Simulation summary

GaP/Ga$_{0.6875}$Al$_{0.3125}$P interface, strained to Al$_{0.5}$Ga$_{0.5}$P (001) by HSE06 + SOC -> band offset CBM(Al$_{0.3125}$Ga$_{0.6875}$P) − CBM(GaP) -0.155 eV, band offset VBM(GaP) − VBM(Al$_{0.3125}$Ga$_{0.6875}$P) 0.196 eV, calculated band gap E$_{g}$ of GaP 2.18 eV, calculated band gap E$_{g}$ of Ga0.6875Al0.3125P 2.22 eV
GaCoTc in I4mm, No. 107 by r²SCAN -> enthalpy of formation -0.06 eV atom⁻¹
P43212 Cu2S(101) on P4mm BaTiO3(100) by r2SCAN+rVV10 -> interfacial work of separation 0.680 J m-2, smallest cross-interface atomic separation 1.87 Å, potential step due to the interface dipole 2.33 eV
rhombohedral RbLaO$_{2}$(0001) on top of orthorhombic CaBr$_{2}$(010), coincidence cell 2 by r2SCAN+rVV10 -> interfacial work of separation 0.121 J m-2, smallest cross-interface atomic separation 3.49 Å, potential step due to the interface dipole -0.840 eV
cubic YZn(110) on top of tetragonal TiSb$_{2}$(110) by r2SCAN+rVV10 -> interfacial work of separation 2.31 J m-2, smallest cross-interface atomic separation 2.58 Å, contact potential difference (CPD) -1.02 eV
CuCdAlTe3 in Cm by r²SCAN -> enthalpy of formation -0.46 eV atom⁻¹
P-3m1 Nd2O3(0001) on P63/mmc WSe2(0001) by r2SCAN+rVV10 -> interfacial work of separation 0.364 J m-2, smallest cross-interface atomic separation 3.14 Å, potential step due to the interface dipole 0.0635 eV
tetragonal CsAgO(110)/cubic CaSe(100) heterojunction by r2SCAN+rVV10 with HSE06 band edges -> band offset VBM(CsAgO) − VBM(CaSe) -0.394 eV, band offset CBM(CsAgO) − CBM(CaSe) -0.507 eV
rhombohedral KHoS$_{2}$(10$\bar{1}$4)/tetragonal BaTiO$_{3}$(210) heterojunction by r2SCAN+rVV10 with HSE06 band edges (remark: 4f levels left out) -> band offset VBM(KHoS$_{2}$) − VBM(BaTiO$_{3}$) 0.948 eV, band offset CBM(KHoS$_{2}$) − CBM(BaTiO$_{3}$) 0.844 eV
hexagonal Ti$_{2}$InN(0001) on top of rhombohedral Bi$_{2}$Se$_{3}$(0001) by r2SCAN+rVV10 -> smallest cross-interface atomic separation 2.49 Å, potential step due to the interface dipole -1.09 eV
MAX-phase Zr$_{2}$InN(0001) on top of fcc Cu(111), coincidence cell 2 by r2SCAN+rVV10 -> interfacial work of separation 4.10 J m-2, smallest cross-interface atomic separation 2.57 Å, contact potential difference (CPD) -0.350 eV
PbBi$_{2}$Te$_{4}$/GaS van der Waals heterostructure by HSE06 with r2SCAN's spin-orbit shift -> calculated band gap E$_{g}$ of GaS 3.30 eV
Co$_{3}$Hf/Al$_{2}$O$_{3}$ stack by r²SCAN (remark: a learned potential made the glass) -> work function of the separated electrode 3.83 eV, rigid work of separation 2.56 J m-2
Bi(0001) on BeAl2O4(100) (olivine structure) by r2SCAN+rVV10 with HSE06 band edges -> E$_{c}$ − E$_{F}$ at the interface 5.17 eV
InAs/Ga$_{0.5625}$In$_{0.4375}$As interface, strained to InP (001) by HSE06 + SOC -> band offset CBM(In$_{0.4375}$Ga$_{0.5625}$As) − CBM(InAs) 0.181 eV, band offset VBM(InAs) − VBM(In$_{0.4375}$Ga$_{0.5625}$As) 0.128 eV, calculated band gap E$_{g}$ of InAs 0.319 eV, calculated band gap E$_{g}$ of Ga0.5625In0.4375As 0.627 eV
monoclinic Al$_{2}$O$_{3}$(100) on top of cubic InSb(100) by r2SCAN+rVV10 -> interfacial work of separation 0.319 J m-2, smallest cross-interface atomic separation 2.57 Å, potential step due to the interface dipole -0.761 eV
cubic AlAs(110)/orthorhombic inverse perovskite Sr$_{3}$SiO(100) heterojunction by r2SCAN+rVV10 with HSE06 band edges -> band offset VBM(AlAs) − VBM(Sr$_{3}$SiO) -1.56 eV, band offset CBM(AlAs) − CBM(Sr$_{3}$SiO) -0.259 eV
ferroelectric orthorhombic HfO$_{2}$(100) on top of orthorhombic Ca$_{3}$VN$_{3}$(100) by r2SCAN+rVV10 -> interfacial work of separation 1.71 J m-2, smallest cross-interface atomic separation 2.07 Å, potential step due to the interface dipole 1.77 eV
InOBr/CdI$_{2}$ van der Waals heterostructure by HSE06 with r2SCAN's spin-orbit shift -> calculated band gap E$_{g}$ of CdI$_{2}$ 3.12 eV, calculated band gap E$_{g}$ of InOBr 3.65 eV
cubic GeTe(100)/orthorhombic Ba$_{2}$PdF$_{6}$(100) heterojunction by r2SCAN+rVV10 with HSE06 band edges -> band offset VBM(GeTe) − VBM(Ba$_{2}$PdF$_{6}$) 3.28 eV, band offset CBM(GeTe) − CBM(Ba$_{2}$PdF$_{6}$) -0.467 eV
1L WSe$_{2}$/PtTe$_{2}$ by r2SCAN+rVV10 -> unrelaxed W$_{sep}$ 0.282 J m-2, sheet-to-surface distance 3.55 Å, work function Φ of the contact 4.41 eV, VL shift on addition of the two-dimensional layer -0.0440 eV
Pm-3m ScPd3(110) on Pnma PrScO3(100) by r2SCAN+rVV10 -> smallest cross-interface atomic separation 2.02 Å, potential step due to the interface dipole 0.696 eV
hexagonal TaS$_{2}$(0001)/trigonal HfSe$_{2}$(0001) stack by r2SCAN+rVV10 with HSE06 band edges (remark: this method failed a lab check: a barrier's change between two metals on one substrate) -> E$_{c}$ − E$_{F}$ at the interface 0.976 eV, E$_{F}$ − E$_{v}$ at the interface 0.0227 eV
cubic Ca(111)/trigonal MgBr$_{2}$(0001) stack by r2SCAN+rVV10 with HSE06 band edges (remark: this method failed a lab check: a barrier's change between two metals on one substrate) -> E$_{c}$ − E$_{F}$ at the interface -0.0808 eV, E$_{F}$ − E$_{v}$ at the interface 5.54 eV
hexagonal V$_{2}$AlC(0001) on top of fcc Cu(111), coincidence cell 2 by r2SCAN+rVV10 -> interfacial work of separation 4.30 J m-2, smallest cross-interface atomic separation 2.40 Å, contact potential difference (CPD) 0.0258 eV
1L ZrS$_{3}$/Ir(111) by r2SCAN+rVV10 with HSE06 band edges (remark: the sheet didn't stay whole; this method failed a lab check: a barrier's change between two contacts, against spectra) -> E$_{c}$ − E$_{F}$ at the interface 0.287 eV, E$_{F}$ − E$_{v}$ at the interface 1.74 eV
1L WSe$_{2}$/Ag(111) by r2SCAN+rVV10 -> unrelaxed W$_{sep}$ 0.624 J m-2, sheet-to-surface distance 2.85 Å, work function Φ of the contact 4.56 eV, VL shift on addition of the two-dimensional layer -0.547 eV
skutterudite IrAs$_{3}$(100) on top of cubic InP(100), coincidence cell 2 by r2SCAN+rVV10 -> interfacial work of separation 2.12 J m-2, smallest cross-interface atomic separation 2.30 Å, potential step due to the interface dipole 0.661 eV
hexagonal CdSe(10$\bar{1}$0)/rhombohedral Al$_{2}$O$_{3}$(0001) heterojunction by r2SCAN+rVV10 with HSE06 band edges -> band offset VBM(CdSe) − VBM(Al$_{2}$O$_{3}$) 3.19 eV, band offset CBM(CdSe) − CBM(Al$_{2}$O$_{3}$) -3.54 eV
orthorhombic FeP$_{2}$(101)/cubic InP(100) heterojunction by r2SCAN+rVV10 with HSE06 band edges -> band offset VBM(FeP$_{2}$) − VBM(InP) -0.0327 eV, band offset CBM(FeP$_{2}$) − CBM(InP) 0.200 eV
Ga$_{4}$Fe in Im$\bar{3}$m, No. 229 by r²SCAN -> magnetic moment 0.37 Bohr magnetons per atom
rhombohedral CsICl$_{2}$(01$\bar{1}$2) on top of tetragonal CuGaSe$_{2}$(101) by r2SCAN+rVV10 -> interfacial work of separation 0.365 J m-2, smallest cross-interface atomic separation 2.23 Å, potential step due to the interface dipole 0.245 eV